Simulation summary

Within HSE06+SOC, Li2PbMnCl6 [P-1] (uud state) is found to have a theoretical E_gap of 3.94 eV. Within SevenNet-0 (machine-learned potential), Na2SnH5F [I4mm] (remark: doubtful: it relaxed to a cell whose proportions differ from the given one's by over 8%) is found to have an average volume per atom of 13.6 Å^3/atom. Sr3MnBi2O9 [P-3m1] was studied in LDA, where its magnetic moment equals 0.21 μB/atom. Within HSE06, hydrogen fluoride (HF) [Fm-3m] (under 1.5 GPa) is found to have a theoretical minimum direct band gap of 5.147 eV and a median ħω of optical transitions of 10.30 eV. Hf2Zr2Se7Te [Cm] was studied in optB88-vdW, where its electronic DOS in a window of about ±0.4 eV centered on the Fermi energy equals 0.161 states/eV per atom. Within PBEsol, Na2GaBO4 [I-4] is found to have a θ_D from elastic constants of 548.1 K. Within AM05, Ni3Pb [Pm-3m] is found to have an electronic DOS in a window of about ±0.2 eV centered on the Fermi energy of 0.725 states/eV per atom and an average electron speed at the Fermi level of 1.327 10⁵ m/s. LiAg2InCl6 [R3] (at the lattice parameters of LiAg2BiCl6) was studied in PBEsol, where its average electron effective mass equals 0.38 m₀. Within PBEsol, W2Ta3Ni [P4/mmm] (remark: without LO-TO splitting) is found to have a maximum zone-center phonon frequency (no LO-TO splitting) of 193 1/cm. Ni2In [Pnma] was studied in PBEsol, where its electronic DOS in a window of about ±0.4 eV centered on the Fermi energy equals 0.760 states/eV per atom. Within LAK, Ta3Sn [Pm-3n] (+3% uniaxial strain along [111]) is found to have an electronic DOS in a window of about ±0.2 eV centered on the Fermi energy of 0.929 states/eV per atom. Within PET-OMat-S (machine-learned potential), ZrScTi2Ni8Zn4 [I4/mmm] is found to have a ΔH_f of -0.41 eV/atom. Within PBEsol, Ir5Pd [P4/mmm] is found to have a C33 of 524.8 GPa, a C44 of 216.9 GPa, a Hill-averaged Poisson ratio of 0.264, an aggregate compressional wave velocity V_P of 5.376 km/s, a v_t (polycrystal) of 3.045 km/s and a θ_D from elastic constants of 416.9 K. A two-dimensional structure of W3ZrS7Se was studied in r²SCAN, where its ⟨d_NN⟩ equals 2.433 Å, its vertical distance between the top and bottom atoms equals 3.348 Å, its lattice parameter a equals 3.282 Å, its length of lattice vector b equals 11.49 Å and its average distance from the Zr site to its 6 nearest neighbors equals 2.589 Å. TaWMoS6 [Cm] (ε_biax = +1% in the (001) plane) was studied in r²SCAN+D3(BJ), where its lattice parameter a equals 12.36 Å, its length of lattice vector b equals 3.263 Å, its c lattice constant equals 9.609 Å, its crystallographic density D_x equals 6.495 g/cm^3, its ⟨d_NN⟩ equals 2.413 Å and its minimum first-shell distance around Ta equals 2.443 Å. VMo6Cr [Cmmm] was studied in HSE06, where its theoretical E_gap equals 0.00 eV.